We ran r2SCAN+rVV10 on Ni(111) bonded to delafossite-structured PtCoO₂(011̄2) and found that its ideal work of separation is 2.77 J m-2, its work of adhesion W_ad (at most 2γ_metal) is 2.77 J m-2, its contact angle is 83 deg and its interface distance d_int is 1.76 Å.